Crystal  Space group  Theory  Coulomb repulsion μ* for phonons of 25 meV
Y₂Sc₃Rh₂  C2/m, No. 12  a calculation of the electrons' pair interaction (RPA screening on LDA's bands, with Morel-Anderson retardation)  0.16
Mg2Ir6B  Fm-3m  a calculation of the electrons' pair interaction (RPA screening on LDA's bands, with Morel-Anderson retardation)  0.12
In4SbTe3  I4/mmm  a calculation of the electrons' pair interaction (RPA screening on LDA's bands, with Morel-Anderson retardation)  0.07
NiAs-type scandium monotelluride  -  a calculation of the electrons' pair interaction (RPA screening on LDA's bands, with Morel-Anderson retardation)  0.11